Simulation summary

crystal  space group  functional  mean electron mass [electron masses]
MgZnAl4O8  F-43m  LDA  0.38